Compound & Symmetry & Case & Method & Remark & net μ_spin per cell [μB] & Highest spin moment of any atom [μB] \\
\hline
rhombohedral AuAgF₆ & R-3 & Hg_Au defect, on 1 of 4 sublattice sites & DFT (PBEsol) & doubtful & 0.477 & 0.069 \\